DFT results

Within r2SCAN meta-GGA, α-manganese arsenide is found to have a ρ of 6.21 g/cm^3, a formation energy ΔE_cp relative to the most competing phases of -66 meV per atom, a cohesion energy of 3.50 eV/atom and a Fermi-level density of states of 0.40 per eV per atom. Experiment gives it a density of 6.17 g/cm³ (powder, 293 K).
Within HSE06 hybrid DFT, SrLuMgGa2S6F (space group P312) is found to have a theoretical min. direct gap of 3.91 eV.
Within r2SCAN meta-GGA, Li7Nb9O18 (space group P63/mmc) is found to have a formation enthalpy of -2.61 eV/atom.
ThSr4B10C10 (space group No. 83) was studied in DFT (PBEsol), where its K_0 equals 152 GPa.
Within r2SCAN meta-GGA, Sc2TaC2H2 (space group No. 166) is found to have a formation enthalpy of -0.83 eV/atom.
La2InAlO6 (space group P21/c) was studied in HSE06 hybrid DFT, where its theoretical E_g equals 5.72 eV.
Ru2Ba5O9I2 (space group No. 166) was studied in r2SCAN+rVV10, where its maximum magnetic moment on an individual atom equals 1.39 μB, its spontaneous magnetization equals 0.00 T and its energy by which FM order is favored over the best competing order equals -82 meV per magnetic atom.
Within r2SCAN meta-GGA, the (1 0 0) face of NiLaN3 (space group No. 12) (no spin) is found to have a surface energy per unit area of 0.33 J/m2.
Within r2SCAN meta-GGA, Co2Ru2GaAl3 (space group P4/nmm) is found to have a shear modulus G of 122 GPa and a Young's modulus of elasticity of 307 GPa.
Ca2TeSe (space group P63/mmc) was studied in r2SCAN+rVV10, where its mean atomic volume equals 29.0 Å³ per atom.
Ba4NaSiS4 (space group No. 82) was studied in HSE06 hybrid DFT, where its theoretical E_g equals 3.05 eV.
Within r2SCAN meta-GGA, Hf3Sc6Ag2Sr6Ba6Li4O24Te6 (space group No. 71) is found to have a K_0 of 89 GPa.